{"compound": "orthorhombic LaPdFeGe2", "space_group": "F222", "system": "(001)-plane biaxial strain: -2.4%", "method": "r2SCAN", "DOS near EF (about ±0.4 eV) [states/eV per atom]": 0.552, "largest atomic spin magnetic moment [Bohr magnetons]": 2.794}